{"formula": "Ag12InAu3", "sg": "Fmm2", "xc": "MACE-MPA-0 (machine-learned potential)", "transverse speed of sound in a polycrystal [km/s]": 1.508, "elastic Debye temperature [K]": 191.9}
{"formula": "tetragonal Cd7S5Se2", "sg": "I-4m2", "case": "Sb at the Se position (SbSe), 1 in 4", "xc": "DFT-PBEsol", "remark": "doubtful", "substitution energy [eV]": 2.12}
{"formula": "tetragonal Ga2AgPt2(101) surface", "sg": "P4/mbm", "case": "10.5 Å film", "xc": "DFT (r2SCAN)", "work function [eV]": 4.55}
{"formula": "tetragonal AlAg6", "sg": "I4/mmm", "xc": "EAM (force field)", "lowest optical phonon at the zone centre (negative if imaginary) [cm⁻¹]": 45.00}
{"formula": "trigonal In3SeF7", "sg": "P3m1", "xc": "r²SCAN+D3(BJ)", "mean electron mass [m_e]": 0.56}
{"formula": "AlAg5La6", "case": "(010)-oriented slab, about 8 Å thick ({110} on the underlying cubic axes), with Zn for the outermost Ag", "xc": "DFT-PBEsol", "remark": "doubtful", "density of states within about 0.2 eV of the Fermi level [states/eV per atom]": 1.054}
{"formula": "Hf4V4Si3Ge", "sg": "Amm2", "xc": "SOGGA", "remark": "doubtful: it includes the strain energy of another functional's geometry", "energy of formation [eV/atom]": -0.78}
{"formula": "monoclinic Ga2In3Tl3C6", "sg": "Pm", "xc": "hybrid DFT (HSE06)", "remark": "doubtful: it includes the strain energy of another functional's geometry", "energy of mixing from In3Ga5C6 and Tl5In3C6 in the Pm structure [meV/atom]": 44.29}
{"formula": "tetragonal Y2MgCa", "sg": "P4mm", "case": "Cd at the Ca position (CdCa), 1 in 8", "xc": "hybrid DFT (HSE06)", "substitution energy [eV]": -0.44}
{"formula": "tetragonal CuZrGeAs", "sg": "P4/nmm", "xc": "DFT (r2SCAN)", "density of states within about 0.2 eV of the Fermi level [states/eV per atom]": 0.140}
{"formula": "TiMnAl2", "sg": "P4/mmm", "case": "(110) surface, 7.8 Å film", "xc": "DFT (r2SCAN)", "surface energy [J/m2]": 1.73}
{"formula": "NiAs-type AlP", "sg": "P6_3/mmc", "case": "Mg at the Al position (MgAl), 1 in 18", "xc": "hybrid DFT (HSE06)", "remark": "doubtful: it includes the strain energy of another functional's geometry", "substitution energy [eV]": 0.40}